AlTa11N12 (space group R32) was studied in DFT-r2SCAN (remark: the magnetic order is undecided), where its net magnetic moment μ equals 0.0 μ_B/atom.
LiHf3N4 (space group Pm-3m) was studied in DFT-r2SCAN, where its net magnetic moment μ equals 0.0 μ_B/atom.
Within DFT-HSE06, Pr2Ti2O5S2 (space group I4/mmm) (remark: 4f moments left out) is found to have a net magnetic moment μ of 0.0 μ_B/atom.
In16Ge15OsTe48 (space group P31m) was studied in r²SCAN+rVV10, where its net magnetic moment μ equals 0.0 μ_B/atom.
Zr8Si (space group I4/mmm) was studied in DFT-r2SCAN, where its net magnetic moment μ equals 0.0 μ_B/atom.
Sr3Al2Si2 (space group Immm) was studied in DFT-r2SCAN, where its net magnetic moment μ equals 0.0 μ_B/atom.
Within DFT-HSE06, MgBe2S3 (space group Cc) is found to have a net magnetic moment μ of 0.0 μ_B/atom.
PtGe2 (space group Pnnm) was studied in r²SCAN+rVV10, where its net magnetic moment μ equals 0.0 μ_B/atom.
Rb3CuO2 (space group P21/c) was studied in DFT-r2SCAN, where its net magnetic moment μ equals 0.0 μ_B/atom.
Within DFT-r2SCAN, NaCaAlSi2O7 (space group Cmm2) is found to have a net magnetic moment μ of 0.0 μ_B/atom.
Within r²SCAN+rVV10, La4Ru2I (space group R-3m) is found to have a net magnetic moment μ of 0.0 μ_B/atom.
Within DFT-r2SCAN, Ce2NdNi9 (space group R-3m) (remark: 4f moments left out) is found to have a net magnetic moment μ of 0.0 μ_B/atom.